Simulation summary

At the PBEsol+DMFT level, AlMn (Pm-3m, #221) shows a largest lasting moment of a d shell in the paramagnet of 2.487 μB and a largest instantaneous moment of a d shell of 2.916 μB. According to PBEsol+DMFT, substitutional niobium on the silicon site (NbSi) in cubic perovskite SrSiO<sub>3</sub> (25% Nb) has a largest lasting moment of a d shell in the paramagnet of 0.890 μB and a largest instantaneous moment of a d shell of 1.502 μB. According to PBEsol+DMFT, Pt substituting for Ga in FeCo2Ga (Fm-3m) (1 in 8) has a largest lasting moment of a d shell in the paramagnet of 2.624 μB and a largest instantaneous moment of a d shell of 2.822 μB. At the PBEsol+DMFT level, PtCo<sub>2</sub>(110) (I4/mmm, #139) (3.7 Å film) shows a largest lasting moment of a d shell in the paramagnet of 1.496 μB, a largest instantaneous moment of a d shell of 1.861 μB and a mass enhancement of the quasiparticles of 4.334. At the PBEsol+DMFT level, Ga<sub>2</sub>Ti<sub>6</sub>C(111) (Fm-3m, #225) (4.7 Å film) shows a largest lasting moment of a d shell in the paramagnet of 0.383 μB, a largest instantaneous moment of a d shell of 1.653 μB and a mass enhancement of the quasiparticles of 1.305. At the PBEsol+DMFT level, Cu<sub>2</sub>NiCo (P-6m2, #187) shows a largest lasting moment of a d shell in the paramagnet of 1.052 μB and a largest instantaneous moment of a d shell of 1.666 μB. At the PBEsol+DMFT level, substitutional arsenic on the selenium site (AsSe) (next to 1 Mn and 2 P) in MnPSe<sub>4</sub> (C2/m, #12) (1 in 24) shows a largest lasting moment of a d shell in the paramagnet of 2.919 μB and a largest instantaneous moment of a d shell of 3.209 μB. According to PBEsol+DMFT, FeMnSr<sub>3</sub>O<sub>7</sub> (I4mm, #107) has a largest lasting moment of a d shell in the paramagnet of 3.513 μB and a largest instantaneous moment of a d shell of 3.703 μB. At the PBEsol+DMFT level, a neutral aluminum monovacancy (VAl) (site 3 of 4) in Al<sub>9</sub>CuMo<sub>2</sub> (P312, #149) (36-atom cell) shows a largest lasting moment of a d shell in the paramagnet of 0.364 μB and a largest instantaneous moment of a d shell of 1.783 μB. At the PBEsol+DMFT level, a neutral niobium monovacancy (VNb) in Nb<sub>2</sub>Cs<sub>5</sub>S<sub>4</sub>Br<sub>9</sub> (Immm, #71) (40-atom cell) shows a largest lasting moment of a d shell in the paramagnet of 0.372 μB and a largest instantaneous moment of a d shell of 1.646 μB. At the PBEsol+DMFT level, Co2Al3 (I4/mmm) shows a largest lasting moment of a d shell in the paramagnet of 0.304 μB and a largest instantaneous moment of a d shell of 1.336 μB. At the PBEsol+DMFT level, substitutional palladium on the copper site (PdCu) in Cu<sub>2</sub>BeSiTe<sub>4</sub> (I-42m, #121) (1 in 8) shows a largest lasting moment of a d shell in the paramagnet of 0.022 μB and a largest instantaneous moment of a d shell of 0.466 μB.